First-principles data

HSE06 on r²SCAN geometries predicts that an O atom (bonded to 1 In and 3 Zn; 2.84 Å from the defect) at an O vacancy (charge 0; the missing O was bonded to 1 Ga and 2 Zn; nearest metals Ga at 1.4 Å, Zn at 1.6 Å, Zn at 2.4 Å, Zn at 3.2 Å and In at 3.5 Å) in low-density amorphous structure of InGaZnO4 at 5.24 grams per cubic centimetre (remark: such values missed their lab check; a learned potential made the glass) has a ¹⁷O quadrupole coupling C_Q (eQV_zz/h) of -2.39 MHz.